Calculated properties

formula, method, remark, "Eth (thermochemical, 0 K) [eV]"
loss of I⁻ from SiBrI2 on gas-phase electron attachment to leave neutral SiBrI, r²SCAN-D4//ωB97X-D3(BJ), not checked against measurements, -1.24